First-principles data

formula; case; method; remark; O 1s binding energy shift with respect to the same atom without the defect [eV]
amorphous Al₂O₃ layer on a bixbyite-structured In₂O₃(001) substrate; "O atom (bonded to 1 H at 0.98 Å, 1 Fe at 2.18 Å and 2 In at 2.32 to 2.37 Å; bonded to the added H and Fe; 4.5 Å into the bixbyite In2O3 from the interface) at Fe on In's site with added H (charge +1; spin moment 5 μB; 3.8 Å into the bixbyite In2O3 from the interface) in a stack"; HSE06 ΔSCF; "atoms' shifts narrowly missed their lab check; one small model of the interface; the mean of any spin-split line"; 1.99